[RPBE on r²SCAN geometries] trimolybdenum silicide in Pm-3n, Mo-site Cr (Cr_Mo), chemical-potential range limited by precipitation of the pure elements or by vacancies forming spontaneously, without other compounds as competing phases (remark: not checked against measurements): solution energy of Cr under Mo-rich conditions, relative to bulk Cr = 0.24 eV, solution energy of Cr under Si-rich conditions, relative to bulk Cr = -0.17 eV
[PBEsol on r²SCAN geometries] NiSi2 in Fm-3m, Pd on Si's site (remark: not checked against measurements; may not be converged with the cell's size): Pd impurity formation energy, referenced to bulk Pd and bulk Si = -0.91 eV
[RPBE on r²SCAN geometries] titanium disilicide in Cmcm, Si-site Mo (Mo_Si), most favorable crystallographically distinct site (remark: not checked against measurements): Mo impurity formation energy, referenced to bulk Mo and bulk Si = 1.24 eV